Calculated properties

monoclinic Li2SO4·H2O (P2_1)
functional: DFT (r2SCAN)
remark: without LO-TO splitting
highest phonon wavenumber at q = 0 (without LO–TO splitting): 3646 cm⁻¹

orthorhombic aluminum oxychloride (AlOCl) (Pca2_1)
functional: r2SCAN+rVV10
remark: without LO-TO splitting
highest phonon wavenumber at q = 0 (without LO–TO splitting): 780 cm⁻¹